{"compound": "trigonal ordered Hg0.75Zn0.25S0.5Te0.5", "space_group": "#156", "method": "r²SCAN", "lattice constant a [Å]": 4.336, "lattice constant c [Å]": 14.26, "density [g/cm³]": 7.059, "mean distance to the nearest neighbour [Å]": 2.554, "mean distance from S to its 4 nearest neighbours [Å]": 2.583}
{"compound": "orthorhombic Nb3 Ru2 V3", "space_group": "#38", "system": "1 + 1 superlattice", "method": "PET-OMAD-S (machine-learned potential)", "bulk modulus [GPa]": 202}
{"compound": "tetragonal Gd1 Ge2 Zn2", "space_group": "#139", "method": "BEEF-vdW", "net moment [μB per atom]": 1.39}
{"compound": "orthorhombic Ag1 Au1", "space_group": "#51", "system": "1 + 1 superlattice", "method": "r²SCAN", "volume [Å³ per atom]": 17.4}
{"compound": "tetragonal Ir1 Ru2 Zr3", "space_group": "#123", "method": "SevenNet-0 (machine-learned potential)", "bulk modulus [GPa]": 185}
{"compound": "rhombohedral C1 Cs1 N1", "space_group": "#160", "method": "SevenNet-l3i5 (machine-learned potential)", "volume [Å³ per atom]": 26.1}
{"compound": "CuAl2-type Ta2Ni", "method": "HSE06", "remark": "doubtful: it includes the strain energy of another functional's geometry", "energy of formation [eV per atom]": -0.21}
{"compound": "tetragonal Au1 Cd2 Co2 Rh1 Ta2", "space_group": "#115", "system": "1 + 1 superlattice", "method": "MS-B86bl", "remark": "doubtful", "net moment [μB per atom]": 0.08}
{"compound": "SrCaVO3", "space_group": "P2/c", "system": "2 + 2 superlattice", "method": "MACE-MPA-0 (machine-learned potential)", "remark": "not the ground state", "volume [Å³ per atom]": 13.8}
{"compound": "monoclinic Al2 Sn3 Sr2", "space_group": "#12", "method": "r²SCAN", "mean distance from Al to its 9 nearest neighbours [Å]": 3.185}
{"compound": "monoclinic B1 C1 W1", "space_group": "#13", "system": "2 + 2 superlattice", "method": "HSE06", "energy of formation [eV per atom]": 0.20}
{"compound": "Cs2CeI5Br", "space_group": "Cm", "method": "PBEsol", "remark": "doubtful", "hole mass (harmonic mean over directions) [m_e]": 0.989}
{"compound": "BeCu2SiSe2S2", "space_group": "Amm2", "system": "3 + 3 superlattice", "method": "PBEsol", "energy of formation [eV per atom]": -0.46}
{"compound": "orthorhombic C1 Co1 Fe1", "space_group": "#18", "system": "2 + 2 superlattice", "method": "HSEsol", "remark": "doubtful: the cell isn't fully relaxed", "density of states within about 0.4 eV of the Fermi level [states/eV per atom]": 0.256, "spin polarisation near the Fermi level [%]": -44.30, "largest spin moment on one atom [μB]": 2.588}
{"compound": "tetragonal Ti4 V1", "space_group": "#87", "method": "MGGAC", "density of states within about 0.4 eV of the Fermi level [states/eV per atom]": 1.823}
{"compound": "trigonal ordered Si0.5Ge0.5S2", "space_group": "#164", "system": "1 + 1 superlattice", "method": "TM", "calculated band gap [eV]": 0.86}
{"compound": "monoclinic ordered Hg0.5Cd0.5S", "space_group": "#8", "method": "HSE06", "mean distance from Cd to its 4 nearest neighbours [Å]": 2.552}
{"compound": "tetragonal Ru2 V1 Zn1", "space_group": "#123", "method": "r²SCAN", "volume [Å³ per atom]": 13.4}
{"compound": "tetragonal Au2 Mg1 Ta1", "space_group": "#123", "method": "TPSS", "volume [Å³ per atom]": 17.4}
{"compound": "tetragonal Ag2 Cu2 Sc1 Sn1", "space_group": "#115", "system": "2 + 2 superlattice", "method": "rMS-RPBEl", "remark": "doubtful: it includes the strain energy of another functional's geometry", "energy of formation [eV per atom]": -0.17}
{"compound": "MgZrO3", "space_group": "R3c", "method": "r²SCAN", "remark": "doubtful", "hole mass (harmonic mean over directions) [m_e]": 2.939}
{"compound": "monoclinic ordered In2Te0.5S0.5", "space_group": "#12", "system": "2 + 2 superlattice", "method": "PET-MAD-S 1.6 (machine-learned potential)", "energy of formation [eV per atom]": -0.32}
{"compound": "monoclinic C1 Ga1 Ti1 Zr1", "space_group": "#6", "system": "1 + 1 superlattice", "method": "PBEsol", "density of states within about 0.4 eV of the Fermi level [states/eV per atom]": 0.466}
{"compound": "cubic Nb3 Rh1", "space_group": "#223", "method": "HSE06", "density of states within about 0.4 eV of the Fermi level [states/eV per atom]": 0.560}
{"compound": "tetragonal Au2 Ga1 Ni1", "space_group": "#139", "method": "HSE03", "calculated band gap [eV]": 0.00}
{"compound": "rhombohedral In2 O6 Sb1 Sc1", "space_group": "#146", "system": "1 + 1 superlattice", "method": "MACE-MPA-0 (machine-learned potential)", "shear modulus (Hill average) [GPa]": 32.39, "Young's modulus (Hill average) [GPa]": 89.05, "highest zone-centre vibration of the computed cell [cm⁻¹]": 567.7, "Poisson's ratio (Hill average)": 0.375, "longitudinal speed of sound in a polycrystal [km/s]": 5.171, "transverse speed of sound in a polycrystal [km/s]": 2.314}
{"compound": "tetragonal ordered Al0.5Ga0.5Te", "space_group": "#123", "system": "1 + 1 superlattice", "method": "HSE06", "density of states within about 0.4 eV of the Fermi level [states/eV per atom]": 0.356}
{"compound": "CdTiAlGa", "space_group": "Pmmm", "system": "1 + 1 superlattice", "method": "PBEsol", "energy of formation [eV per atom]": -0.27}
{"compound": "cubic Ni6 Sb1 Sn1", "space_group": "#225", "system": "1 + 1 superlattice", "method": "PET-OMat-S (machine-learned potential)", "shear modulus (Hill average) [GPa]": 71.01, "Young's modulus (Hill average) [GPa]": 186.5, "Poisson's ratio (Hill average)": 0.314, "longitudinal speed of sound in a polycrystal [km/s]": 5.232, "transverse speed of sound in a polycrystal [km/s]": 2.727, "elastic Debye temperature [K]": 387.5}
{"compound": "orthorhombic Co3 Ni1 Sr4", "space_group": "#25", "method": "PBEsol", "energy of formation [eV per atom]": 0.25}
{"compound": "S1 Sb2 Se2", "system": "2D slab", "method": "HSE03", "calculated smallest direct gap [eV]": 1.095}
{"compound": "orthorhombic Cu1 Ga2 In1 La1", "space_group": "#44", "method": "r²SCAN", "density of states within about 0.4 eV of the Fermi level [states/eV per atom]": 0.292}